Formula & Method & Result \\
\hline
elementary silicon diffusion step along the O–Si⁴⁺–O linkage in model A of the Si(110)–SiO$_2$ boundary with -0.1% applied strain (around site 8, Si–O–Si = 129° and 153°) & HSE06 (VASP, on a learned potential's structure, mesh: 2) & formation energy with respect to the atom in crystalline silicon 3.78 eV \\
As for Ge in plane 1 (site 4, with 2 Ti, 2 Ge and 1 Si as neighbours) at a contact of amorphous Ti0.33(Si,Ge)0.67 on Si0.5Ge0.5, sample 2 & HSE06 + SOC & dopant segregation energy referenced to the bulk -1.03 eV; change in n-type Schottky barrier height -0.298 eV \\
Si/amorphous Ti$_{0.50}$Si$_{0.50}$ interface (sample 16) with B in place of Si at site 2 of layer 2 (neighboring atoms: 1 Ti and 3 Si) & HSE06 + SOC & dopant segregation energy referenced to the bulk -0.72 eV; change in n-type Schottky barrier height 0.117 eV \\
atomic oxygen on a +0.7% strained Zr(0001) surface & RPA (GPAW, free layers: 2, layers: 4) & differential O adsorption energy from 1/2 to 1 ML -5.42 eV \\
a (21-30) grain boundary in Ru with N in hole 1 & PET-MAD (a learned potential) & average segregation energy per defect -1.26 eV; excess volume V$_{ex}$ 0.319 angstrom \\
Te hopping along O-Si⁴⁺-AlH(for O) at a Si(001)/SiO2 interface, model B (around 30: Si-O-Si 153° and 157°) & PET-MAD (a learned potential, repeats: 2x2x1) & energy after the jump minus energy before -2.44 eV \\
a Σ17(530) grain boundary in Cu, second form & r2SCAN (CP2K, on a learned potential's structure, transmission mesh ang: 130) & RA product 0.207 fΩ m² \\
a (10-11) grain boundary in Ru with C in hole 3, in a 2-fold cell & r2SCAN (VASP, on a learned potential's structure, grain ang: 14, mesh ang: 32, relaxed ang: 10) & average segregation energy per defect -0.29 eV; grain boundary excess energy 0.44 J/m2 \\
formation of H$_3$Si–SiH(OH)–Cl by insertion of SiH(OH) into H$_3$Si–Cl & CCSD(T) at the basis limit & insertion barrier height 21.72 kJ mol⁻¹; net energy change from reactants to products -187.58 kJ mol⁻¹ \\
C hopping along NH(for O)-Si⁴⁺-O at a Si(001)/SiO2 interface, model B (around 26: Si-O-Si 151° and 121°) & HSE06 (CP2K, on relaxed structures, arrangements: 3) & energy after the jump minus energy before 2.16 eV \\
surface oxygen on a monolayer Mo film on W(110) after 3 × 10⁻⁶ Torr·s of O$_2$ at 300 K & BEEF-vdW (VASP) & incremental adsorption energy per atom for the last O atoms -3.48 eV; average E$_{ads}$ of O -3.90 eV \\
a Σ9(114) grain boundary in W with B in hole 1 & r2SCAN (our DFT code, on a learned potential's structure, coarse mesh) & average segregation energy per defect -3.97 eV; grain boundary excess energy -0.35 J/m2 \\
boron impurity in a cavity of the amorphous Ti$_{0.50}$(Si,Ge)0.50 overlayer at its contact with the Si$_{0.5}$Ge$_{0.5}$ substrate (site 2, neighbouring 3 Ti, 2 Ge and 4 Si, sample 16) & a tunnelling model on HSE06 + SOC & log base 10 of the area-specific contact resistance in Ω cm² -9.00 \\
Ga diffusion along Si⁴⁺–O–Si⁴⁺ in a-SiO$_2$ with one V$_O$ (crossing 47, ∠Si–O–Si = 167°) & HSE06 (VASP, on relaxed structures, arrangements: 3, force limit: 0.02, spin orbit: False) & energy after the jump minus energy before -0.650 eV \\
a-Ti$_{0.50}$Si$_{0.50}$/Si (contact sample 14, dopant: As_Si, plane 5, site 1, NN: 4 Si) & HSE06 + SOC & dopant segregation energy referenced to the bulk -0.42 eV; change in n-type Schottky barrier height -0.779 eV \\
adsorbed oxygen on a single-layer Rh skin on Os(0001) (slab strained by +1.6%) & r2SCAN (our DFT code, free layers: 2, k points: 12, layers: 4) & O adsorption energy at 1/4 ML coverage -2.00 eV; ΔΦ at 1/4 ML 0.92 eV \\